First-principles data

Formula & Space group & Method & Result \\
\hline
C$_{10}$H$_{10}$Fe$_{2}$O$_{6}$Se$_{2}$Sn & P-1 & r2SCAN+rVV10 & H 1s orbital occupancy per atom 0.7; H 1s-band center vs. VBM (occupied states) -5.56 eV; C 2p orbital occupancy per atom 2.7; C 2p-band center vs. VBM (occupied states) -4.79 eV; O 2p orbital occupancy per atom 4.4; O 2p-band center vs. VBM (occupied states) -6.26 eV \\
CoRh$_{3}$Ir$_{12}$ & P4/mmm & r²SCAN & Co 3d orbital occupancy per atom 7.6; mean energy of the filled cobalt 3d states measured from the Fermi level -2.88 eV; Rh 4d orbital occupancy per atom 8.1; mean energy of the filled rhodium 4d states measured from the Fermi level -3.62 eV; Ir 5d orbital occupancy per atom 7.8; mean energy of the filled iridium 5d states measured from the Fermi level -3.80 eV \\
YAgMo2O8 & C2/m & r²SCAN & O 2p orbital occupancy per atom 4.8; O 2p-band center vs. VBM (occupied states) -2.97 eV \\
RbHgBrF2 & P21/m & r2SCAN+rVV10 & F 2p orbital occupancy per atom 5.8; F 2p-band center vs. VBM (occupied states) -1.88 eV \\
Pd$_{6}$Cu$_{5}$S & Immm & r²SCAN & Pd 4d orbital occupancy per atom 9.4; mean energy of the filled palladium 4d states measured from the Fermi level -2.94 eV; Cu 3d orbital occupancy per atom 9.8; mean energy of the filled copper 3d states measured from the Fermi level -2.20 eV; S 3p orbital occupancy per atom 4.3; mean energy of the filled sulfur 3p states measured from the Fermi level -5.99 eV \\
LaRuSi2 & P21/m & r²SCAN & Si 3p orbital occupancy per atom 2.7; mean energy of the filled silicon 3p states measured from the Fermi level -3.37 eV \\
Cs$_{4}$Nb$_{3}$Si$_{4}$O$_{17}$ & C2/m & r²SCAN & O 2p orbital occupancy per atom 5.1; O 2p-band center vs. VBM (occupied states) -5.90 eV \\
RbUO$_{3}$I & P2$_{1}$/m & r2SCAN+rVV10 & O 2p orbital occupancy per atom 4.4; O 2p-band center vs. VBM (occupied states) -3.16 eV; I 5p orbital occupancy per atom 5.3; I 5p-band center vs. VBM (occupied states) -1.06 eV \\
SrP$_{2}$TeO$_{8}$ & P2$_{1}$/c & r²SCAN & P 3p orbital occupancy per atom 1.1; P 3p-band center vs. VBM (occupied states) -4.96 eV; Te 5s orbital occupancy per atom 1.6; Te 5s-band center vs. VBM (occupied states) -8.39 eV; Te 5p orbital occupancy per atom 1.8; Te 5p-band center vs. VBM (occupied states) -5.48 eV \\
ZrTi$_{3}$N & Pm-3m & r²SCAN & Zr 4d orbital occupancy per atom 3.3; mean energy of the filled zirconium 4d states measured from the Fermi level -1.11 eV; Ti 3d orbital occupancy per atom 2.8; mean energy of the filled titanium 3d states measured from the Fermi level -1.41 eV; N 2p orbital occupancy per atom 4.2; mean energy of the filled nitrogen 2p states measured from the Fermi level -4.79 eV \\
Sr$_{2}$CaWO$_{6}$ & Pmmn & r²SCAN & W 5d orbital occupancy per atom 3.0; W 5d-band center vs. VBM (occupied states) -4.19 eV; O 2p orbital occupancy per atom 5.1; O 2p-band center vs. VBM (occupied states) -2.01 eV \\
C$_{20}$H$_{20}$AgF$_{6}$N$_{4}$Sb & I-4 & r2SCAN+rVV10 & F 2p orbital occupancy per atom 5.6; F 2p-band center vs. VBM (occupied states) -4.93 eV \\